Computed values

Task: estimate the PBEsol0 result for Sr4SnSe5 (R-3m) (remark: without LO-TO splitting).
Answer: highest-frequency Γ mode without LO–TO splitting 200 cm-1

Task: estimate the MACE-MPA-0+D3(BJ) (machine-learned potential) result for monoclinic CoAsO4 (C2/m, No. 12) (+2.4% biaxial strain in the (100) plane) (remark: without LO-TO splitting).
Answer: highest-frequency Γ mode without LO–TO splitting 569 cm-1

Task: estimate the PBEsol result for TaCr2 (Fd-3m) (+2.25% biaxial strain in the (111) plane, other dimensions held) (remark: without LO-TO splitting).
Answer: highest-frequency Γ mode without LO–TO splitting 386 cm-1

Task: estimate the r²SCAN result for orthorhombic Sc2Mn2Ni3Rh (Fmmm, No. 69) (remark: without LO-TO splitting).
Answer: highest-frequency Γ mode without LO–TO splitting 289 cm-1

Task: estimate the r²SCAN result for MgTi2Au3 (P4/mmm) (remark: without LO-TO splitting).
Answer: highest-frequency Γ mode without LO–TO splitting 241 cm-1

Task: estimate the Stillinger-Weber (force field) result for Hg4SeTe3 (P3m1) (remark: without LO-TO splitting).
Answer: highest-frequency Γ mode without LO–TO splitting 202 cm-1

Q: What does HSE06 give for monoclinic Mg2Cd2HgSeTe4 (Cm, No. 8) (remark: without LO-TO splitting)?
A: The highest-frequency Γ mode without LO–TO splitting is 277 cm-1.

Q: What does spline MEAM (force field) give for W (Pm-3n) (remark: without LO-TO splitting)?
A: The highest-frequency Γ mode without LO–TO splitting is 244 cm-1.

Q: What does vdW-DF3-opt2 give for tetragonal MgSc2Hf (P4/mmm, No. 123) (remark: without LO-TO splitting)?
A: The highest-frequency Γ mode without LO–TO splitting is 244 cm-1.

Q: What does MACE-MPA-0 (machine-learned potential) give for InAgSn8 (C222) (on the lattice of AgAuSn8) (remark: without LO-TO splitting)?
A: The highest-frequency Γ mode without LO–TO splitting is 145 cm-1.

Q: What does r²SCAN give for cubic NiRu (Pm-3m, No. 221) (on the lattice of NiMn) (remark: without LO-TO splitting)?
A: The highest-frequency Γ mode without LO–TO splitting is 211 cm-1.

Task: estimate the GFN1-xTB (tight binding) result for omega-phase Nb (remark: without LO-TO splitting).
Answer: highest-frequency Γ mode without LO–TO splitting 142 cm-1